DFT results

Task: estimate the r2SCAN-L result for ruthenium in Pm-3n, No. 223.
Answer: electronic density of states near the Fermi level (within about 0.2 eV) 1.424 states/eV per atom

Q: What does LDA give for Ca2Pd2InSn3 in Cm?
A: The electronic density of states near the Fermi level (within about 0.2 eV) is 0.384 states/eV per atom.

Q: What does PBEsol give for In2S in P63/mmc (remark: doubtful)?
A: The electronic density of states near the Fermi level (within about 0.2 eV) is 0.356 states/eV per atom.

Q: What does r2SCAN+rVV10 give for Co2 Cu1 Sn1 in Fm-3m, No. 225?
A: The electronic density of states near the Fermi level (within about 0.2 eV) is 0.658 states/eV per atom and the average electron speed at the Fermi level is 3.169 10⁵ m/s.

Q: What does PBEsol+SOC give for Ga2 Pu1 in P6/mmm, No. 191?
A: The electronic density of states near the Fermi level (within about 0.2 eV) is 1.974 states/eV per atom, the largest on-site spin moment is 4.710 Bohr magnetons and the magnitude of the largest atomic orbital magnetic moment is 2.294 Bohr magnetons.

Task: estimate the HISS result for SrCa3Cu4 in P3m1.
Answer: electronic density of states near the Fermi level (within about 0.2 eV) 0.420 states/eV per atom

Task: estimate the r²SCAN result for Ti2Co3Zn in R-3m.
Answer: electronic density of states near the Fermi level (within about 0.2 eV) 1.247 states/eV per atom, G_Hill 91.36 GPa, polycrystalline Young's modulus (Hill) 238.0 GPa, second-order elastic constant C11 340.5 GPa, second-order elastic constant C12 118.8 GPa and second-order elastic constant C13 139.0 GPa

Q: What does rev-vdW-DF2 give for Hf5 Ir1 in C2/m, No. 12?
A: The electronic density of states near the Fermi level (within about 0.2 eV) is 1.073 states/eV per atom.

Q: What does r²SCAN give for C3 Ge2 Pb5 in P3m1, No. 156?
A: The electronic density of states near the Fermi level (within about 0.2 eV) is 0.272 states/eV per atom.

Task: estimate the r²SCAN result for Ge1 In2 La2 in Cmcm, No. 63.
Answer: electronic density of states near the Fermi level (within about 0.2 eV) 0.554 states/eV per atom

Task: estimate the HSE06 result for TiCr2S6 in C2/m (+1.5% uniaxial strain along [010], other dimensions held).
Answer: electronic density of states near the Fermi level (within about 0.2 eV) 0.316 states/eV per atom, spin polarisation near the Fermi level 38.22 % and largest on-site spin moment 2.827 Bohr magnetons

Task: estimate the HSE06 result for Ni7 Rh1 in Fm-3m, No. 225.
Answer: electronic density of states near the Fermi level (within about 0.2 eV) 0.368 states/eV per atom, spin polarisation near the Fermi level -26.81 % and largest on-site spin moment 1.153 Bohr magnetons